Relaxed structures from a DFT study of a Si vacancy near the interface of nitrided SiO2 on the polar faces of 4H-SiC

They can include metastable forms and reference structures, such as a clean host or a free molecule. Learned potentials proposed many of the starting structures, and made any amorphous part.

A periodic cell (C166H6N26O124Si243, charge -3, net moment 1 μB), relaxed in HSE06:
565
Lattice="10.6704 11.089 0 -11.524 11.089 0 -0.4669 -0.38 26.8402" pbc="T T T"
C -3.533 11.787 0.569
C 7.565 11.789 0.556
C 3.291 7.291 0.712
C 0.207 7.945 0.704
C 1.609 13.147 0.736
C -9.487 13.155 0.724
C 2.867 18.379 0.706
C -0.216 19.032 0.688
C -0.963 2.942 0.817
C -4.76 6.518 0.775
C -1.392 14.027 0.829
C -5.187 17.605 0.764
C 1.216 5.061 0.887
N -2.722 8.786 0.917
N 8.375 8.784 0.889
N -5.69 9.564 0.901
N 5.401 9.561 0.883
N -0.551 10.969 0.926
N 10.549 10.972 0.898
C 0.793 16.143 0.876
N -1.846 5.824 1.03
N -8.642 10.25 0.955
N 2.451 10.246 0.965
N -6.514 12.466 0.954
N 4.585 12.462 0.952
N -4.425 14.697 0.998
N 6.674 14.695 0.996
N -7.327 15.375 0.996
N 3.774 15.369 0.997
N -2.273 16.911 1.02
Si -6.073 7.854 1.326
Si 5.03 7.852 1.318
Si -1.051 9.287 1.328
Si -3.997 10.004 1.292
Si 7.107 9.995 1.277
Si -1.792 12.224 1.342
Si 9.316 12.217 1.329
Si -1.473 20.372 1.328
Si -3.05 7.075 1.433
Si 1.995 8.549 1.359
Si -6.965 10.756 1.404
Si 4.145 10.753 1.395
Si -9.947 11.413 1.387
Si 1.154 11.411 1.391
Si -4.844 12.995 1.386
Si 6.262 12.986 1.381
Si -7.761 13.678 1.398
Si 3.341 13.676 1.397
Si -3.477 18.168 1.427
Si 1.566 19.635 1.356
Si 0.77 3.332 1.451
Si -2.317 4.133 1.462
Si 2.949 5.515 1.452
Si -0.159 6.248 1.496
Si 0.342 14.425 1.457
Si -2.745 15.235 1.47
Si -5.677 15.869 1.468
Si 5.419 15.863 1.465
Si 2.519 16.606 1.453
Si -0.582 17.342 1.492
C -6.103 7.773 3.226
C 4.989 7.773 3.22
C 1.991 8.496 3.249
C -0.972 9.239 3.233
C -3.969 10.03 3.211
C 7.127 10.024 3.181
C -9.949 11.479 3.245
C -1.84 12.224 3.237
C 9.263 12.225 3.211
C 1.569 19.576 3.223
C -1.39 20.321 3.21
C 0.748 3.336 3.31
C -2.262 4.086 3.321
C 2.883 5.565 3.314
C -0.119 6.289 3.34
C -3.117 7.056 3.3
C -6.96 10.732 3.279
C 4.144 10.73 3.272
C 1.153 11.467 3.272
C -4.811 12.945 3.267
C 6.29 12.94 3.264
C -7.81 13.679 3.281
C 3.291 13.677 3.282
C 0.322 14.422 3.314
C -2.69 15.184 3.326
C -5.665 15.919 3.324
C 5.434 15.915 3.324
C 2.461 16.65 3.312
C -0.536 17.377 3.318
C -3.556 18.15 3.275
Si 8.853 10.471 3.842
Si 0.304 1.593 3.9
Si 2.456 3.826 3.933
Si -0.546 4.556 3.942
Si -3.537 5.325 3.942
Si 4.587 6.062 3.926
Si 1.593 6.785 3.927
Si -1.408 7.537 3.925
Si -4.402 8.296 3.885
Si 6.709 8.295 3.876
Si -7.408 9.003 3.9
Si 3.712 9.003 3.885
Si 0.723 9.738 3.893
Si -2.261 10.489 3.868
Si -5.256 11.23 3.904
Si 5.862 11.218 3.9
Si -8.254 11.952 3.927
Si 2.865 11.956 3.913
Si -0.124 12.698 3.907
Si 7.993 13.429 3.911
Si -3.116 13.452 3.914
Si -6.099 14.182 3.922
Si 5.007 14.173 3.919
Si 2.029 14.921 3.934
Si 4.155 17.152 3.927
Si 1.157 17.885 3.926
Si 0.302 20.83 3.933
Si -0.972 15.671 3.956
Si -3.96 16.437 3.957
Si -1.837 18.626 3.969
C -10.205 9.792 5.701
C 8.688 10.616 5.673
C -1.889 18.473 5.734
C 0.311 1.611 5.784
C 2.45 3.839 5.812
C -0.544 4.57 5.817
C -3.537 5.326 5.818
C 4.575 6.061 5.808
C 1.588 6.79 5.813
C -1.405 7.536 5.808
C -4.389 8.278 5.787
C 6.687 8.272 5.777
C -7.36 8.985 5.796
C 3.707 9 5.788
C 0.728 9.731 5.787
C -2.26 10.479 5.769
C -5.247 11.226 5.798
C 5.839 11.219 5.797
C -8.219 11.993 5.81
C 2.861 11.96 5.802
C -0.122 12.685 5.793
C -3.111 13.44 5.8
C 7.993 13.448 5.799
C -6.092 14.184 5.804
C 5.012 14.176 5.803
C 2.027 14.92 5.812
C -0.957 15.638 5.825
C -3.997 16.399 5.827
C 4.159 17.146 5.809
C 1.162 17.88 5.805
Si 0.74 3.322 6.414
Si -2.261 4.081 6.415
Si 2.879 5.56 6.423
Si -0.125 6.3 6.418
Si -3.115 7.049 6.427
Si -6.098 7.783 6.425
Si 5.005 7.78 6.423
Si 2.01 8.51 6.43
Si -0.979 9.258 6.419
Si -3.971 9.998 6.413
Si 7.141 9.972 6.42
Si -6.971 10.724 6.414
Si 4.142 10.726 6.421
Si -9.947 11.407 6.386
Si 1.155 11.456 6.406
Si -1.834 12.202 6.4
Si 9.291 12.182 6.408
Si 6.292 12.937 6.422
Si -4.818 12.95 6.422
Si -7.789 13.689 6.42
Si 3.304 13.689 6.418
Si 0.31 14.422 6.416
Si -2.686 15.19 6.408
Si -5.672 15.907 6.431
Si 5.425 15.91 6.428
Si 2.436 16.666 6.418
Si -0.592 17.443 6.398
Si -3.497 18.148 6.409
Si 1.535 19.637 6.406
C -1.402 1.102 8.282
C 0.738 3.336 8.299
C -2.267 4.089 8.288
C -5.247 4.819 8.318
C 2.878 5.562 8.303
C -0.132 6.308 8.295
C -3.113 7.044 8.32
C -6.101 7.774 8.32
C 4.992 7.776 8.318
C -9.094 8.512 8.324
C 2.006 8.51 8.329
C -0.977 9.26 8.313
C -3.97 9.994 8.309
C 7.127 9.989 8.311
C -6.959 10.726 8.318
C 4.139 10.724 8.319
C -9.938 11.454 8.283
C 1.159 11.451 8.287
C -1.833 12.193 8.28
C 6.284 12.947 8.314
C -4.818 12.952 8.314
C -7.79 13.697 8.302
C 3.31 13.69 8.297
C 0.314 14.422 8.301
C -2.696 15.18 8.287
C -5.681 15.91 8.322
C 2.452 16.652 8.3
C -0.56 17.401 8.291
C -3.545 18.134 8.32
C -1.41 20.355 8.49
Si -1.002 2.824 8.864
Si -3.963 3.587 8.933
Si 1.166 5.09 8.889
Si -1.828 5.801 8.933
Si -4.827 6.546 8.944
Si -7.824 7.291 8.946
Si -2.686 8.772 8.939
Si -5.684 9.495 8.943
Si 5.434 9.493 8.945
Si -8.684 10.229 8.944
Si -11.643 10.934 8.92
Si -0.543 10.986 8.933
Si -3.539 11.72 8.931
Si 7.574 11.704 8.928
Si -6.531 12.452 8.936
Si 4.576 12.452 8.936
Si -9.49 13.149 8.881
Si 1.609 13.169 8.886
Si -1.431 13.934 8.861
Si -4.39 14.687 8.932
Si 3.714 15.42 8.944
Si 0.726 16.201 8.88
Si -2.251 16.912 8.922
Si -5.235 17.639 8.94
Si -0.17 19.146 8.927
Si -3.064 19.867 8.928
Si 3.294 7.277 8.956
Si 0.294 8.02 8.951
Si 2.433 10.234 8.955
Si -7.377 15.413 8.951
C -1.012 2.84 10.717
C -9.473 13.16 10.749
C 1.621 13.153 10.749
C -1.438 13.924 10.714
C 0.742 16.193 10.75
C -3.958 3.596 10.832
C 1.166 5.108 10.753
C -1.825 5.802 10.837
C -4.819 6.544 10.843
C -2.683 8.78 10.835
C -5.683 9.484 10.849
C -0.536 10.993 10.841
C -3.536 11.723 10.832
C 7.565 11.719 10.835
C -6.531 12.454 10.837
C 4.568 12.453 10.835
C -4.386 14.687 10.832
C -2.252 16.893 10.839
C -5.253 17.631 10.844
C -7.813 7.269 10.864
C 3.279 7.27 10.867
C 0.279 8.018 10.863
C 8.382 8.77 10.857
C 5.408 9.484 10.851
C -8.676 10.228 10.872
C 2.422 10.228 10.869
C -11.622 11.023 10.863
C -7.377 15.418 10.864
C 3.722 15.416 10.858
C -0.129 19.086 10.88
Si 0.734 3.33 11.136
Si 0.307 14.427 11.134
Si -1.379 1.143 11.435
Si -2.23 4.062 11.431
Si -3.107 7.047 11.43
Si -3.981 10.001 11.447
Si -1.816 12.237 11.428
Si -4.826 12.964 11.433
Si 6.28 12.956 11.433
Si -2.657 15.161 11.428
Si -3.537 18.142 11.435
Si -1.407 20.37 11.414
Si -5.231 4.82 11.472
Si 2.845 5.54 11.486
Si -0.12 6.275 11.482
Si -6.115 7.751 11.485
Si 4.989 7.751 11.487
Si -9.119 8.49 11.484
Si 1.986 8.494 11.482
Si -0.98 9.282 11.469
Si 7.121 9.991 11.454
Si -6.966 10.724 11.455
Si 4.141 10.724 11.456
Si -9.94 11.487 11.499
Si 1.164 11.485 11.496
Si -7.821 13.689 11.456
Si 3.28 13.689 11.454
Si -5.658 15.913 11.473
Si 2.415 16.633 11.48
Si -0.543 17.372 11.482
C 0.734 3.328 12.863
C 0.307 14.416 12.861
C -1.375 1.177 13.343
C -3.098 7.06 13.298
C -3.988 10.011 13.337
C 7.104 10.014 13.348
C -1.797 12.26 13.331
C -4.84 12.974 13.308
C 6.255 12.975 13.309
C -3.527 18.143 13.309
C -2.195 4.052 13.355
C -5.192 4.833 13.393
C 2.823 5.502 13.429
C -0.129 6.252 13.441
C -6.129 7.722 13.415
C 4.967 7.721 13.416
C -9.126 8.486 13.382
C 1.966 8.484 13.373
C -0.986 9.314 13.383
C -6.961 10.713 13.354
C 4.133 10.713 13.352
C -7.836 13.702 13.373
C 3.26 13.702 13.368
C -2.621 15.138 13.353
C -5.617 15.92 13.395
C 2.396 16.591 13.428
C -0.557 17.336 13.449
C -1.413 20.403 13.373
C -9.93 11.509 13.502
C 1.163 11.507 13.49
Si 0.356 1.838 13.885
Si -2.692 2.359 13.92
Si 2.209 3.735 13.877
Si -0.374 4.38 13.886
Si -3.433 5.332 13.914
Si -1.42 7.583 13.947
Si -7.416 8.984 13.927
Si 3.685 8.983 13.922
Si -2.296 10.557 13.934
Si 8.806 10.552 13.934
Si -5.271 11.252 13.935
Si 5.827 11.251 13.938
Si -0.07 12.931 13.884
Si -3.117 13.45 13.914
Si 1.782 14.826 13.874
Si -0.801 15.473 13.885
Si -3.856 16.421 13.92
Si -1.845 18.678 13.942
Si -6.548 5.964 14.046
Si 4.553 5.962 14.048
Si -4.4 8.265 13.96
Si 6.702 8.265 13.965
Si -8.193 11.978 14.002
Si 2.906 11.98 13.997
Si -6.104 14.218 13.981
Si 4.993 14.217 13.979
Si 1.565 6.731 14.075
Si -10.387 9.745 14.054
Si 0.716 9.746 14.057
Si 1.136 17.824 14.075
C 0.732 3.304 15.176
C 0.306 14.387 15.175
H -4.379 8.262 15.441
H 6.706 8.259 15.447
O -3.14 5.459 15.533
O 3.483 8.942 15.549
O -3.561 16.534 15.54
O -2.72 2.2 15.565
O -7.604 8.94 15.556
O -2.546 10.74 15.574
O 8.547 10.744 15.577
O -7.88 12.063 15.63
O 3.209 12.064 15.625
O -3.133 13.281 15.558
O 4.547 5.675 15.695
N -1.588 7.779 15.666
N -5.222 11.503 15.684
N 5.867 11.506 15.687
N -6.146 14.195 15.75
N 4.942 14.198 15.748
O 4.126 16.769 15.694
N -2.012 18.866 15.666
N 0.733 9.433 15.81
N 0.309 20.52 15.813
N 1.626 6.801 15.863
N 1.205 17.887 15.864
Si -3.602 11.847 16.175
Si 7.491 11.848 16.176
H 0.716 3.279 16.264
Si -8.97 8.443 16.274
Si 2.125 8.444 16.275
Si -6.464 12.558 16.28
Si 4.626 12.56 16.28
H 0.291 14.358 16.262
Si -2.108 6.325 16.421
Si -2.53 17.412 16.42
O -0.741 5.451 16.709
Si -0.617 8.779 16.688
Si -6.509 15.584 16.723
Si 4.585 15.587 16.723
O -1.163 16.537 16.711
Si -1.042 19.865 16.687
Si 0.606 6.267 17.174
Si 0.183 17.356 17.174
O -4.976 5.176 17.711
O -2.874 6.772 17.745
O 0.025 7.691 17.723
O -5.404 16.265 17.711
O -3.299 17.86 17.744
O -0.4 18.778 17.725
O -8.523 8.447 17.81
O 2.572 8.451 17.809
O -1.313 9.7 17.825
O -3.605 11.959 17.759
O 7.484 11.959 17.759
O -7.594 15.02 17.838
O 3.501 15.026 17.84
O -1.741 20.785 17.826
O -6.615 12.606 17.901
O 4.47 12.609 17.9
Si -4.218 6.348 18.515
Si -4.641 17.435 18.514
O 1.151 5.669 18.608
O 0.729 16.754 18.607
O -5.132 7.675 18.694
O 5.967 7.671 18.699
Si -7.521 13.672 18.744
Si 3.57 13.678 18.745
O 0.285 0.663 18.822
O -0.149 11.755 18.827
O -9.005 13.078 18.956
O 2.084 13.084 18.957
Si -1.083 10.48 19.212
Si -1.507 21.569 19.209
Si -8.635 8.861 19.345
Si 2.461 8.867 19.345
O -5.067 10.339 19.305
O 6.034 10.335 19.311
Si -3.901 11.47 19.255
Si 7.197 11.47 19.256
O -9.024 10.429 19.391
O 2.069 10.434 19.388
Si -9.802 11.837 19.566
Si 1.291 11.842 19.568
Si -5.564 8.841 19.73
Si 5.535 8.839 19.734
O -2.525 10.836 19.77
O 8.578 10.848 19.77
O -3.657 5.814 19.926
O -4.079 16.892 19.922
Si 0.675 6.39 20.021
O -7.153 8.777 19.971
O 3.943 8.78 19.968
Si 0.254 17.471 20.021
O -0.961 6.216 20.12
O 1.425 7.85 20.08
O -4.109 12.811 20.127
O 6.981 12.813 20.124
O -1.383 17.298 20.121
O 1.002 18.932 20.084
O -6.903 13.867 20.216
O 4.185 13.871 20.219
O -0.378 9.838 20.564
O -0.803 20.926 20.56
Si -2.295 5.511 20.746
Si -2.719 16.597 20.745
O -2.179 3.882 20.84
O -2.6 14.968 20.848
O -4.885 8.468 21.138
O 6.205 8.465 21.146
O -10.114 11.979 21.162
O 0.982 11.98 21.165
Si -3.187 2.701 21.323
Si -3.611 13.789 21.328
O 1.178 5.686 21.394
O 0.759 16.761 21.392
Si -6.398 13.697 21.737
Si 4.696 13.696 21.738
Si -10.89 10.702 21.828
Si 0.206 10.704 21.83
O -4.981 14.472 21.877
O 6.113 14.472 21.875
O -2.531 6.102 22.22
O -3.473 10.408 22.157
O 7.62 10.411 22.151
O -6.072 12.166 22.173
O 5.021 12.163 22.167
O -2.962 17.197 22.214
O -2.464 1.833 22.483
Si -4.48 9.205 22.499
Si 6.617 9.206 22.503
O -2.893 12.919 22.491
O -7.539 14.207 22.74
O -0.575 0.073 22.767
O -9.836 9.942 22.792
O 1.261 9.943 22.794
O -1.001 11.163 22.773
O 3.562 14.2 22.751
Si 1.284 5.786 23.001
Si -2.559 11.42 23.01
Si 8.537 11.422 23.003
Si 0.857 16.867 22.999
O -5.757 9.82 23.26
O 5.341 9.822 23.266
O -3.753 8.141 23.421
O 7.35 8.146 23.426
O 1.837 4.369 23.504
Si -3.361 6.591 23.496
O 2.324 6.926 23.46
O 1.419 15.456 23.513
Si -3.79 17.682 23.493
O 1.894 18.011 23.456
Si -6.227 11.33 23.552
Si 4.871 11.333 23.55
O -4.688 5.69 23.691
O -5.126 16.79 23.677
O -0.531 17.183 23.744
O -0.099 6.112 23.755
O -7.789 11.306 23.868
O 3.308 11.309 23.868
Si 3.18 3.663 24.022
Si 2.759 14.749 24.034
Si -9.059 10.371 24.159
Si 2.039 10.373 24.159
O -6.515 7.313 24.633
O 4.578 7.319 24.648
O -2.914 11.097 24.568
O 8.181 11.102 24.56
O 4.188 4.69 24.752
Si -5.807 5.867 24.836
Si 5.285 5.869 24.829
O -2.45 6.543 24.805
Si -8.107 7.525 24.79
Si 2.988 7.529 24.797
O -5.374 11.956 24.794
O 5.722 11.967 24.787
O 3.775 15.768 24.765
O -2.881 17.614 24.8
O -8.532 9.059 24.909
O 2.562 9.063 24.913
O -8.882 13.633 25.05
Si -0.97 6.048 25.122
O -10.008 11.241 25.118
O 1.091 11.238 25.125
O 2.215 13.632 25.064
Si -1.397 17.129 25.118
O -0.044 2.175 25.224
O -0.474 13.253 25.238
O -2.809 2.357 25.357
O -3.237 13.439 25.366
O -1.125 4.47 25.477
Si -3.916 11.948 25.543
Si 7.182 11.953 25.537
O -1.55 15.549 25.475
Si 1.431 1.665 25.7
Si 1.003 12.75 25.708
Si -1.355 2.911 25.851
Si -1.784 13.996 25.86
O 2.555 6.727 26.14
O -0.297 7.142 26.145
O 2.148 17.804 26.131
O -0.716 18.225 26.127
O -5.008 5.896 26.225
O -5.442 16.97 26.216
H 0.789 4.688 26.638
H 0.375 15.758 26.628
